DFT results

| Crystal | Symmetry | Theory | Result |
|---|---|---|---|
| IrAl2 | Pnma | DFT (r2SCAN) | colour parameter L* 71; color coordinate a* 1; b* coordinate in CIELAB colour space 4; CIE 1976 a,b chroma 4 |
| Rb2N2Se | C2/c, #15 | r2SCAN+rVV10 | theoretical band gap 1.72 eV |
| YFeCrO5 | P2_1/c, #14 | r2SCAN+U | formation energy per atom -2.58 eV per atom |
| Sc8CoAl3 | P6_3mc, #186 | DFT (r2SCAN) | volume 20.7 Å³/atom |
| La4PdSn3 | Pmm2, #25 | DFT (r2SCAN) | theoretical band gap 0.00 eV |
| Tl2InSbBr6 | R3, #146 | r2SCAN+rVV10 | ΔE(VB1–VB2) 0.97 eV |
| In3SeBr7 | P3m1 | r2SCAN+rVV10 shifted to the HSE06 gap | direct absorption onset at α = 1 μm⁻¹ 3.17 eV; theoretical E_onset − E_g 0.08 eV; direct absorption onset at α = 10 μm⁻¹ 3.70 eV; linear absorption coefficient (direct transitions, 589 nm) 0.00 per μm; theoretical maximum power conversion efficiency of a 0.5 μm thick solar cell from direct absorption 2.9 % |
| SrLa2Se4 | Cmcm, #63 | r2SCAN+rVV10 shifted to the HSE06 gap | theoretical E_onset − E_g 0.57 eV; direct absorption onset at α = 10 μm⁻¹ 3.08 eV; linear absorption coefficient (direct transitions, 589 nm) 0.00 per μm; theoretical maximum power conversion efficiency of a 0.5 μm thick solar cell from direct absorption 9.6 % |